| formula | case | functional | R(Ti-O) in the transition-state geometry, new bond [Å] | R(Cl-W) in the transition-state geometry, new bond [Å] | TS bond length of the Ti–Cl bond that is cleaved [Å] | lower bound on the imaginary mode frequency at the first-order saddle point [cm-1] |
|---|---|---|---|---|---|---|
| bare WO3(001) in the monoclinic phase | reaction TiCl4 → TiCl3* + Cl* (dissociative adsorption), surface supercell of 1.08 nm² | r2SCAN+rVV10 | 1.83 | 2.49 | 3.10 | 51 |